RbCu2TaSe4 [Ama2, orthorhombic] by r2SCAN and r2SCAN+rVV10 -> maximum Pockels coefficient r_max 1.58 pm/V, max. electro-optic FOM (n³r) 19.8 pm/V, maximum n³r/ε with ε along the applied field 2.72 pm/V
CuAsO2 [C2, monoclinic] by r2SCAN -> maximum Pockels coefficient r_max 1.97 pm/V, max. electro-optic FOM (n³r) 22.3 pm/V, maximum n³r/ε with ε along the applied field 2.55 pm/V
KBrO3 [R3m, rhombohedral] by r2SCAN -> maximum Pockels coefficient r_max 3.98 pm/V, max. electro-optic FOM (n³r) 16.1 pm/V, maximum n³r/ε with ε along the applied field 2.84 pm/V
KZn2(BO3)Br2 [R32] by r2SCAN -> maximum Pockels coefficient r_max 0.49 pm/V, max. electro-optic FOM (n³r) 1.95 pm/V, maximum n³r/ε with ε along the applied field 0.44 pm/V
sulvanite Cu3NbTe4 [P-43m] by r2SCAN and r2SCAN+rVV10 -> maximum Pockels coefficient r_max 1.43 pm/V, max. electro-optic FOM (n³r) 41.1 pm/V, maximum n³r/ε with ε along the applied field 4.21 pm/V, real part of the refractive index 3.066
Ba2As6O11 [P1, triclinic] by r2SCAN -> maximum Pockels coefficient r_max 7.51 pm/V, max. electro-optic FOM (n³r) 49.9 pm/V, maximum n³r/ε with ε along the applied field 4.01 pm/V
ZrPtGe [F-43m, cubic] by r2SCAN -> maximum Pockels coefficient r_max 1.24 pm/V, max. electro-optic FOM (n³r) 77.9 pm/V, maximum n³r/ε with ε along the applied field 4.00 pm/V, real part of the refractive index 3.98
CdBeSe2 [Pna21, orthorhombic] by r2SCAN -> maximum Pockels coefficient r_max 2.21 pm/V, max. electro-optic FOM (n³r) 33.9 pm/V, maximum n³r/ε with ε along the applied field 3.50 pm/V
MgZnSnF6 [P312, trigonal] by r2SCAN -> maximum Pockels coefficient r_max 0.60 pm/V, max. electro-optic FOM (n³r) 2.61 pm/V, maximum n³r/ε with ε along the applied field 0.12 pm/V
CuMg2GaSe4 [I-42m, tetragonal] by r2SCAN -> maximum Pockels coefficient r_max 1.36 pm/V, max. electro-optic FOM (n³r) 21.7 pm/V, maximum n³r/ε with ε along the applied field 2.58 pm/V
Sr2Al2O5 [Ima2, orthorhombic] by r2SCAN -> maximum Pockels coefficient r_max 1.03 pm/V, max. electro-optic FOM (n³r) 6.04 pm/V, maximum n³r/ε with ε along the applied field 0.49 pm/V
CaLaAsS [R3m, rhombohedral] by r2SCAN and r2SCAN+rVV10 -> maximum Pockels coefficient r_max 4.60 pm/V, max. electro-optic FOM (n³r) 90.0 pm/V, maximum n³r/ε with ε along the applied field 5.43 pm/V